Q: What does ωB97M-V//r²SCAN+rVV10 give for a neutral P atom on N's site in hydrogen-terminated GaN(0001̄) surface (fractional H surface coverage 0.75, slab supercell with 1.05 nm² surface area per side) (remark: r2SCAN+rVV10 missed its lab check)?
A: The segregation energy from the fifth atomic layer to a covered site in the top atomic layer (negative if favorable) is -0.43 eV, the segregation energy from the fifth atomic layer to a threefold top-layer site (negative if favourable) is -2.08 eV and the energy of segregation to atomic layer 3 from atomic layer 5 (negative values favor segregation) is -0.30 eV.